DFT results

## platinum disulfide (PtS2) in P6_3/mmc
DFT-LDA results
remark: doubtful: it includes the strain energy of another functional's geometry
energy relative to the octahedral (1T) structure: 554.6 meV/atom

## HfS2 in Pa-3
DFT-LDA results
remark: doubtful: it includes the strain energy of another functional's geometry
energy relative to the octahedral (1T) structure: 255.0 meV/atom

## 2H-VSe2 in P63/mmc
DFT-LDA results
remark: doubtful: it includes the strain energy of another functional's geometry
energy relative to the octahedral (1T) structure: 7.42 meV/atom

## CrSe2 in Pa-3
GGA-PBE results
remark: doubtful: it includes the strain energy of another functional's geometry
energy relative to the octahedral (1T) structure: 78.72 meV/atom

## tin diselenide (SnSe2) in Pa-3
GGA-PBEsol results
remark: doubtful: it includes the strain energy of another functional's geometry
energy relative to the octahedral (1T) structure: 204.8 meV/atom

## magnesium chloride (MgCl2) in Cmcm
PBE+D3(BJ) results
energy relative to the octahedral (1T) structure: 225.6 meV/atom

## zirconium ditelluride (ZrTe2) in P6_3/mmc
PBE+D3(BJ) results
energy relative to the octahedral (1T) structure: 123.1 meV/atom

## chromium ditelluride (CrTe2) in Pa-3
GGA-PBEsol results
remark: doubtful: it includes the strain energy of another functional's geometry
energy relative to the octahedral (1T) structure: 36.31 meV/atom

## HfSe2 in P63/mmc
LDA+SOC results
remark: doubtful: it includes the strain energy of another functional's geometry
energy relative to the octahedral (1T) structure: 168.2 meV/atom